| Formula | System | Functional | Remark | Result |
|---|---|---|---|---|
| otherwise H-passivated Si(001)-2×1 surface with rebonded SB steps | reaction SiH3Cl(g) → SiH3* + Cl* (dissociative adsorption) at two neighbouring rebonded atoms at a step's foot (bare Si and bare Si), 4.73 nm² surface cell | r2SCAN+rVV10 | not checked against measurements | adsorption energy before reaction (negative if bound) -0.31 eV; reaction energy relative to the separated reactants -2.55 eV |
| a-SiO₂ with 4.1 Si-CH₃ groups/nm² | etch step (*O)3Si(CH3) + H2O(g) → (*O)2Si(CH3)(OH) + *OH (H2O breaking the Si-O back bond), Si site with initial Si-O bond lengths of 1.62, 1.64 and 1.67 Å and Si-C of 1.85 Å, cleavage of the 1.62 Å bond, 1.45 nm² surface cell | HSE06-D3(BJ)//r2SCAN+rVV10 | not checked against measurements; one patch of a glass that a learned potential made; one site of one small amorphous model | reactant adsorption energy (negative if bound) -0.35 eV; reaction energy from separated reactants to product at the most favorable site found -1.61 eV |